With r2SCAN on HSE06 geometries, we obtain for the (B<sub>C</sub> + Sc<sub>Si</sub>) complex in 4H-carborundum (4H polytype, charge -1, spin 1/2, on the hexagonal site of C and the quasi-cubic site of Si, about Cs symmetry, nucleus: Si with 3 C at 1.88 to 1.89 Å and 1 B at 1.90 Å, 1.9 Å from the atom with the most spin, mean of 2 alike) (remark: the isotropic part lacks core polarization) an isotropic ²⁹Si hyperfine coupling a of 29.0 MHz and an axial ²⁹Si hyperfine coupling b (A∥ = a + 2b) of 0.87 MHz.